r2SCAN+rVV10 predicts that the ligand transfer F* + TiCl4 → Cl* + TiFCl3, which hands Cl to the added Zn atom (originally bonded to 5 F) on ZnF2(110) carrying one additional ZnF2 formula unit (1.65 nm^2 surface supercell) (remark: the product has a lower form) has a d_Cl-Zn (new bond, product) of 2.09 Å.